First-principles data

LaAlWO6 (P312) by r2SCAN (remark: signs depend on the cell's orientation) → ionic contribution to the clamped EO tensor element r22 5.14 pm/V, ionic contribution to the clamped EO tensor element r41 -0.22 pm/V
Th(SO4)(OH)2 (Pnma) by r2SCAN → F_vib(50 K) 125 meV per atom, F_vib(100 K) 124 meV per atom, F_vib(200 K) 115 meV per atom, F_vib(298 K) 100 meV per atom, F_vib(600 K) 24 meV per atom, F_vib(1000 K) -125 meV per atom
K2LiBO3 (C2) by r2SCAN → d_NN(B–O) 1.37 Å, d_NN(Li–O) 1.91 Å, d_NN(K–O) 2.59 Å
SrHfN2 (P4/nmm), at 300 K by r2SCAN → median free path ℓ of the phonons that carry heat 14 nm, κ-weighted median phonon speed 2.6 km/s, κ-weighted median phonon relaxation time 6.3 ps
AgAlS2 (R3m) by r2SCAN (remark: has imaginary modes; without LO-TO splitting) → highest phonon wavenumber at q = 0 (without LO–TO splitting) 447 cm-1
AgAuS (P21/m) by HSE06 + spin-orbit coupling → intrinsic thermopower at 600 K with a scattering rate proportional to the density of states -591 μV/K, intrinsic thermopower at 900 K with a scattering rate proportional to the density of states -417 μV/K
MgCd2S3 (Imm2) by r2SCAN → largest component of the Pockels tensor 2.82 pm/V, maximum electro-optic figure of merit n³r 29.7 pm/V, largest electro-optic n³r normalised to the permittivity along the field 3.72 pm/V
BaAg2SiTe3Se (P1), electrons in the conduction band by r²SCAN + spin-orbit coupling (remark: The undoped crystal's own electrons and holes change the coefficient by 10 μV/K or more up to 10¹⁸ per cm³ at 300 K, up to 10¹⁹ at 600 K and up to 10¹⁹ at 900 K, and the second set's often at heavier doping and lower temperature too. Those values, of which some even have their sign reversed, hang on the gap, and on giving electrons and holes the same relaxation time. r2SCAN usually makes a gap too narrow. HSE06 gives these bands a gap of 0.55 eV) → S (900 K, doping 1e+18 cm⁻³) 8 μV/K, S (900 K, doping 1e+19 cm⁻³) -117 μV/K, S (900 K, doping 1e+20 cm⁻³) -157 μV/K